Simulation summary

HSE06-D3(BJ)//r2SCAN+rVV10 run on amorphous AlOF, reaction Al* + 3 F* + 2 HI(g) → Al vacancy + AlFI2(g) + 2 HF(g) at a top Al atom (originally bonded to 4 F and 2 O), in a rebuilt form of the surface, 1.39 nm² cell (remark: r2SCAN+rVV10 missed its lab check on which materials etch; one site of one small amorphous model) finished: overall reaction energy per atom removed = 5.68 eV
ωB97M-V/SMD//B3LYP-D4 run on attack of aqueous HF on Si(SiH3)(OH)2–H (molecular model of Si) with Si–H bond rupture, 1 M etchant, 3 more waters treated explicitly, associative channel (remark: this method missed its lab check; the change with temperature is unreliable) finished: activation free energy at 80 °C (largest rise from the reactants or any earlier minimum) = 74.7 kJ mol⁻¹, decadic logarithm of the Eyring–Polanyi rate per bond in s⁻¹ at 80 °C with etchant at 1 mol dm⁻³ = 1.8
r2SCAN run on amorphous InGaZnO4 of low density (5.53 g/cm³), Zn atom (bonded to 4 O; 3.47 Å from the defect) at an O vacancy holding two H (charge 0; as two H on metals; the missing O was bonded to 1 In and 2 Ga; nearest metals Ga at 1.6 Å, In at 2.2 Å, Ga at 2.5 Å, Zn at 2.9 Å and Ga at 3.6 Å) (remark: such values missed their lab check; a learned potential made the glass) finished: nuclear quadrupole coupling constant C_Q of ⁶⁷Zn = -13.5 MHz, asymmetry ηQ of the quadrupole coupling tensor = 0.54
DD-r2SCAN run on β-CSi, B substituting for Si, ground-state configuration in each charge state (remark: not checked against measurements) finished: (-/0) level relative to the valence band maximum = 0.60 eV, pressure coefficient of the energy separation from the VBM up to the (0/-1) level = -13 meV/GPa, shift per unit pressure of the (0/-1) trap depth measured from the conduction band edge, EC − ET = 11 meV/GPa; vs observed: CSi (3C, F-43m): defect level above the valence band 735 meV (for B, acceptor, cubic site, photoluminescence)
rev-vdW-DF2 run on PtCl2(CO) dissociation into PtCl2 and CO on the Si-terminated (011) surface of PtSi (lattice axes b < a < c) (remark: this method missed its lab check) finished: ETS − EIS, with the adsorbed reactant as initial state = 1.24 eV
RPBE ΔSCF on r2SCAN+rVV10 geometries run on CoSi2(111) (bare, Si-Co-Si termination), surface Co atom (bonded to 7 Si, and to Hf of the adsorbate; 0.6 Å below the adsorbate-free surface's top heavy atom; one of 3 alike) beside reacted HfCl4 (split into Cl3Hf (on Co and Si) and Cl (on Co and Si)), θ = 0.91 nm⁻² (remark: its lab check passed, but had no case like this; its calibration, in a metal, may not carry over; other products may be lower) finished: Co 2p3/2 BE (vs. EF, one-point calibration to experiment) = 778.49 eV
a collision-limit estimate on r2SCAN-D4//PBE0-D3(BJ) run on gas-phase reaction SnCl3(OEt) → SnCl2(OEt) + Cl (remark: not checked against measurements) finished: upper-limit estimate of log10(k∞ / s⁻¹) at T = 200 °C = -20.4, upper-limit estimate of log10(k∞ / s⁻¹) at T = 300 °C = -13.9, upper-limit estimate of log10(k∞ / s⁻¹) at T = 400 °C = -9.3
TASK on r2SCAN geometries run on InGaZnO4 (R3m) with Hf on 11.1% of the Zn sites (1.4×10²¹ cm⁻³), crystal with Ga and Zn in separate layers, periodic array of neutral dopants, at the undoped r2SCAN lattice, no spin-orbit coupling (remark: the same calculation in HSE06 missed its lab check) finished: theoretical energy gap change due to doping, between the band edges of host character = 0.066 eV